Computed values

PBEsol gives the (001) face of TaPd3 (P21/m, #11) (9.0 Å slab) an E_vac − EF of 4.92 eV.

r2SCAN+rVV10 predicts that the (100) face of RuRhNi2 (I-4m2, #119) (5.4 Å slab) has an E_vac − EF of 5.02 eV.